First-principles data

formula  case  method  remark  energetically favored charge state with the Fermi level at the top of the valence band of amorphous InGaZnO4 [e]  defect charge state with the Fermi level at the conduction band edge of amorphous InGaZnO4 [e]
vacant O site with SH introduced, near the interface of amorphous SiO2 on amorphous InGaZnO4  1.3 Å into the amorphous InGaZnO4 from interface 1  HISS  one site in one model; shallow levels aren't counted; the passivant doesn't stay bonded at the defect; includes a wider rearrangement of the stack; a more oxidized form may be more stable  6  1